HfV2SnS8 (Pm), sheet, 1 layer by rVV10 => cleavage energy 0.41 J/m²
Li2PtBr6 (P-31m), sheet, 1 layer by MACE-MPA-0+D3(BJ) (machine-learned potential) => cleavage energy 0.17 J/m²
ReNbS₄ (P-1), free-standing 2D crystal, layer count 2 by r2SCAN+D3(BJ) => cleavage energy 0.49 J/m²
MnCrSe₄ (P2/m), free-standing 2D crystal, layer count 2 by optPBE-vdW => cleavage energy 0.42 J/m²
InGa5Te4S2 (Cm), sheet, 3 layers by r2SCAN+D3(BJ) (remark: doubtful) => cleavage energy 0.27 J/m²
BiNO₄ (Aem2), free-standing 2D crystal, 1L by rVV10 => cleavage energy 0.32 J/m²
Al₂MgSe₄ (R-3m), free-standing 2D crystal, layer count 2 by r2SCAN+D3(BJ) => cleavage energy 0.26 J/m²
Pd₃PtSe₈ (C2/m), free-standing 2D crystal, layer count 2 by rVV10 => cleavage energy 0.71 J/m²
MgCaP₂Se₆ (R3), free-standing 2D crystal, 1L by r2SCAN+rVV10 => cleavage energy 0.23 J/m²
Bi₃Sb₃S₄Te₅ (P1), free-standing 2D crystal, 1L by HSE06+D3 => cleavage energy 0.21 J/m²
ordered Hf₀.₂₅Zr₀.₂₅Ti₀.₅Se₂ (C2/m), free-standing 2D crystal, 1L by rVV10 => cleavage energy 0.42 J/m²
ordered Sn₀.₅Ge₀.₅Se₂ (C2/c), free-standing 2D crystal, layer count 2 by rVV10 => cleavage energy 0.43 J/m²
CrTe2I (C2/m), sheet, 1 layer by r2SCAN+D3(BJ) => cleavage energy 0.31 J/m²
SiTe (P-3m1), sheet, 2 layers by rVV10 => cleavage energy 0.39 J/m²
CdAg₂P₂S₆ (C2/c), free-standing 2D crystal, 1L by r2SCAN+D3(BJ) => cleavage energy 0.35 J/m²
Sr₂TeBr₂ (R-3m), free-standing 2D crystal, layer count 3 by rVV10 => cleavage energy 0.22 J/m²